{"compound": "Mg2FeRuP4O14", "space_group": "P-1", "method": "r²SCAN+rVV10", "remark": "the magnetic order is undecided", "site magnetic moment (max.) [μ_B]": 3.32, "saturation magnetization [T]": 0.00, "energy of the lowest non-ferromagnetic order relative to the ferromagnetic state [meV per magnetic atom]": -1}
{"compound": "ScHf2Ge4VSe12", "space_group": "P3", "method": "r²SCAN+rVV10", "remark": "the magnetic order is undecided", "site magnetic moment (max.) [μ_B]": 1.99, "saturation magnetization [T]": 0.05, "Fermi-level spin polarization magnitude [%]": 63, "energy of the lowest non-ferromagnetic order relative to the ferromagnetic state [meV per magnetic atom]": 0.0}
{"compound": "Co3Mn2Sb2", "space_group": "R3m", "experiment": "Co1.5MnSb (alloy, L2_1/C1_b): saturation moment per atom 1.4 μB", "method": "r2SCAN meta-GGA", "site magnetic moment (max.) [μ_B]": 3.65, "saturation magnetization [T]": 1.04, "Fermi-level spin polarization magnitude [%]": 72, "energy of the lowest non-ferromagnetic order relative to the ferromagnetic state [meV per magnetic atom]": 22}
{"compound": "Ta4Se9", "space_group": "P3m1", "method": "r²SCAN+rVV10", "remark": "the magnetic order is undecided", "site magnetic moment (max.) [μ_B]": 0.12, "saturation magnetization [T]": 0.02, "Fermi-level spin polarization magnitude [%]": 35}
{"compound": "FeGaAs2O8", "space_group": "P3221", "method": "r²SCAN+U", "remark": "the magnetic order is undecided", "site magnetic moment (max.) [μ_B]": 3.84, "saturation magnetization [T]": 0.11, "energy of the lowest non-ferromagnetic order relative to the ferromagnetic state [meV per magnetic atom]": 0.0}
{"compound": "Ti3MnN4", "space_group": "P4/mmm", "method": "r2SCAN meta-GGA", "site magnetic moment (max.) [μ_B]": 3.44, "saturation magnetization [T]": 0.00, "Fermi-level spin polarization magnitude [%]": 0.00, "energy of the lowest non-ferromagnetic order relative to the ferromagnetic state [meV per magnetic atom]": -117}
{"compound": "Mn7TaSi8", "space_group": "R3", "method": "r2SCAN meta-GGA", "remark": "the magnetic order is undecided", "site magnetic moment (max.) [μ_B]": 2.55, "saturation magnetization [T]": 0.00, "Fermi-level spin polarization magnitude [%]": 0.00, "energy of the lowest non-ferromagnetic order relative to the ferromagnetic state [meV per magnetic atom]": -2}
{"compound": "NbRuNa2O6", "space_group": "I212121", "method": "r2SCAN meta-GGA", "site magnetic moment (max.) [μ_B]": 1.49, "saturation magnetization [T]": 0.00, "energy of the lowest non-ferromagnetic order relative to the ferromagnetic state [meV per magnetic atom]": -34.3}
{"compound": "Fe3Co4Zn", "space_group": "I41/amd", "method": "r2SCAN meta-GGA", "site magnetic moment (max.) [μ_B]": 2.98, "saturation magnetization [T]": 1.88, "Fermi-level spin polarization magnitude [%]": 42, "energy of the lowest non-ferromagnetic order relative to the ferromagnetic state [meV per magnetic atom]": 250}
{"compound": "ZnNi2Fe", "space_group": "P4/mmm", "method": "r2SCAN meta-GGA", "site magnetic moment (max.) [μ_B]": 3.06, "saturation magnetization [T]": 1.04, "Fermi-level spin polarization magnitude [%]": 66, "energy of the lowest non-ferromagnetic order relative to the ferromagnetic state [meV per magnetic atom]": 27}
{"compound": "AlScSm", "space_group": "I4/mmm", "method": "r2SCAN meta-GGA", "remark": "4f moments left out; the magnetic order is undecided", "site magnetic moment (max.) [μ_B]": 0.07, "saturation magnetization [T]": 0.04, "Fermi-level spin polarization magnitude [%]": 32}
{"compound": "Ta14Te7Se19", "space_group": "R3", "method": "r²SCAN+rVV10", "site magnetic moment (max.) [μ_B]": 0.24, "saturation magnetization [T]": 0.00, "Fermi-level spin polarization magnitude [%]": 0.00, "energy of the lowest non-ferromagnetic order relative to the ferromagnetic state [meV per magnetic atom]": -7}
{"compound": "Mn4GeSi3", "space_group": "R3", "method": "r2SCAN meta-GGA", "site magnetic moment (max.) [μ_B]": 2.28, "saturation magnetization [T]": 0.98, "Fermi-level spin polarization magnitude [%]": 51, "energy of the lowest non-ferromagnetic order relative to the ferromagnetic state [meV per magnetic atom]": 50}
{"compound": "TaFe3", "space_group": "P63/mmc", "method": "r2SCAN meta-GGA", "site magnetic moment (max.) [μ_B]": 2.30, "saturation magnetization [T]": 1.28, "Fermi-level spin polarization magnitude [%]": 59}
{"compound": "CoMoN2", "space_group": "P63/mmc", "method": "r2SCAN meta-GGA", "remark": "the magnetic order is undecided", "site magnetic moment (max.) [μ_B]": 2.37, "saturation magnetization [T]": 0.00, "Fermi-level spin polarization magnitude [%]": 0.00}
{"compound": "Ni9ZnO10", "space_group": "P-1", "method": "r²SCAN+U", "site magnetic moment (max.) [μ_B]": 1.67, "saturation magnetization [T]": 0.13, "energy of the lowest non-ferromagnetic order relative to the ferromagnetic state [meV per magnetic atom]": -96}
{"compound": "Cu9O10", "space_group": "P-1", "method": "r²SCAN+U+rVV10", "site magnetic moment (max.) [μ_B]": 0.64, "saturation magnetization [T]": 0.00, "energy of the lowest non-ferromagnetic order relative to the ferromagnetic state [meV per magnetic atom]": -49}
{"compound": "Co3Ni5", "space_group": "P-6m2", "method": "r2SCAN meta-GGA", "site magnetic moment (max.) [μ_B]": 2.02, "saturation magnetization [T]": 1.29, "Fermi-level spin polarization magnitude [%]": 71, "energy of the lowest non-ferromagnetic order relative to the ferromagnetic state [meV per magnetic atom]": 96}
{"compound": "Ta8Ir8Sr15KO48", "space_group": "R3", "method": "r2SCAN meta-GGA", "remark": "the magnetic order is undecided", "site magnetic moment (max.) [μ_B]": 0.36, "saturation magnetization [T]": 0.01, "energy of the lowest non-ferromagnetic order relative to the ferromagnetic state [meV per magnetic atom]": 0.0}
{"compound": "Ti6PdAu", "space_group": "F4132", "method": "r2SCAN meta-GGA", "remark": "the magnetic order is undecided", "site magnetic moment (max.) [μ_B]": 0.30, "saturation magnetization [T]": 0.00, "Fermi-level spin polarization magnitude [%]": 0.00, "energy of the lowest non-ferromagnetic order relative to the ferromagnetic state [meV per magnetic atom]": -4}
{"compound": "V4TlSe6S2", "space_group": "Cm", "method": "r2SCAN meta-GGA", "remark": "the magnetic order is undecided", "site magnetic moment (max.) [μ_B]": 1.44, "saturation magnetization [T]": 0.18, "Fermi-level spin polarization magnitude [%]": 56, "energy of the lowest non-ferromagnetic order relative to the ferromagnetic state [meV per magnetic atom]": 1}
{"compound": "MoTa3S6", "space_group": "P6322", "method": "r²SCAN+D4", "site magnetic moment (max.) [μ_B]": 0.64, "saturation magnetization [T]": 0.00, "Fermi-level spin polarization magnitude [%]": 0.00, "energy of the lowest non-ferromagnetic order relative to the ferromagnetic state [meV per magnetic atom]": -9}
{"compound": "PtCo3", "space_group": "P21/m", "experiment": "PtCo3 (phase not stated): saturation magnetisation 1.382 T", "method": "r2SCAN meta-GGA", "site magnetic moment (max.) [μ_B]": 2.02, "saturation magnetization [T]": 1.43, "Fermi-level spin polarization magnitude [%]": 67, "energy of the lowest non-ferromagnetic order relative to the ferromagnetic state [meV per magnetic atom]": 32.8}
{"compound": "brownmillerite Fe2Sr2O5", "space_group": "Ima2", "experiment": "Fe2Sr2O5 (Pnma): ordered moment 4.5 μB (for Fe, 77 K)", "method": "r²SCAN+U", "site magnetic moment (max.) [μ_B]": 3.89, "saturation magnetization [T]": 0.00, "energy of the lowest non-ferromagnetic order relative to the ferromagnetic state [meV per magnetic atom]": -238}